Computed values

amorphous In-Zn oxide (In:Zn = 1:1), O atom (bonded to 3 In and 1 Zn at 1.93 to 2.32 Å), defect-free, quenched sample 7 by HSE06 on r2SCAN geometries (remark: such values missed their lab check; a learned potential made the glass) -> ¹⁷O NMR quadrupolar coupling parameter C_Q -1.53 MHz
amorphous Ga-Zn-O with Ga:Zn = 1:2, O atom (bonded to 2 Ga and 1 Zn; 3.54 Å from the defect) at interstitial H (charge -1; as a hydroxyl; nearest metals Zn at 2.5 Å, Zn at 2.6 Å, Ga at 2.7 Å, Zn at 2.7 Å and Ga at 2.7 Å) by LAK on r2SCAN geometries (remark: such values missed their lab check; a learned potential made the glass; metals trap two of the electrons, and in HSE06 such forms are almost never as stable as charge +1; includes a lasting rearrangement of the glass) -> ¹⁷O NMR quadrupolar coupling parameter C_Q 4.62 MHz